Calculated properties

## rhombohedral BeZn₄S₄Te [R3m]
HSE results
theoretical E_gap: 1.26 eV

## CsRb3I8 [Cm]
HSE results
theoretical E_gap: 1.69 eV

## monoclinic KH₂I [P2₁/m]
SCAN+rVV10 results
theoretical E_gap: 5.02 eV

## rhombohedral Ba₂SnPbO₆ [R3]
TM results
theoretical E_gap: 1.92 eV

## monoclinic PbO₂ [C2/m]
AM05 results
theoretical E_gap: 0.00 eV
expt.: PbO2 (β, P42/mnm): optical gap = 1.7 eV

## rhombohedral ordered K₀.₅Li₀.₅NbO₃ [R3]
GGA-PBEsol results
theoretical E_gap: 2.73 eV

## rhombohedral BaSrZnAl [R3m]
r2SCAN+D3(BJ) results
theoretical E_gap: 0.00 eV

## GeBiTe3 [R-3], +4.5% uniaxial strain along [1-100], other dimensions held
HSE06+D3(BJ) results
theoretical E_gap: 0.54 eV

## orthorhombic HfO₂ [Pca2₁], [100], [010] shear strain component = +3.6%
r²SCAN results
theoretical E_gap: 4.92 eV
expt.: unstrained HfO2 (phase not stated): band gap = 5.6 eV

## orthorhombic Sr₃CaSO₃ [Amm2]
r²SCAN results
theoretical E_gap: 3.15 eV

## trigonal In₂Al₄N₃As₃ [P3m1]
r²SCAN results
theoretical E_gap: 0.00 eV

## hexagonal Ta₄TiN₅ [P6̄m2]
r²SCAN results
theoretical E_gap: 0.00 eV